Calculated properties

At the PBEsol on HSE06 bands + spin-orbit coupling level, C2SiTi [R3m] (+0.75% (0001) biaxial strain) shows a hole mobility at 300 K (mean over directions) of 49.07 cm²/(V s), a hole mobility at 300 K (in the strained plane, on average) of 33.17 cm²/(V s) and a hole mobility at 300 K (normal to the strained plane) of 80.86 cm²/(V s).